MACE-MPA-0 (machine-learned potential) gives a neutral Ge-on-Si antisite (next to 1 Ge and 3 Si) in SiGe (R3m) (under +0.5% of biaxial strain in the (0001) plane ({111} on the underlying cubic axes), 32-atom cell, Si-rich) an E_f of 0.0 eV.
PW91 predicts that tetragonal CaAgCoAs2 (I-4m2, tetragonal) (remark: not the ground state) has a theoretical band gap of 0.0 eV.
PBE+D3(BJ) predicts that Se-site I (I_Se) (site 1 of 4) in trigonal WMoS2Se2 (P3m1, trigonal) (1 in 12) has a lattice constant a of 3.214 Å, a unit cell dimension c of 25.12 Å, a doped-site bond distance d_avg, averaged over the 3 nearest neighbours of 2.751 Å and a per-atom volume change ΔV/V0 of 1.035 %.
SevenNet-0 (machine-learned potential) predicts that In3Al2PAs4 (R3m) has a frequency of the lowest Γ-point optical mode (negative values denote imaginary frequencies) of 26.51 cm^-1.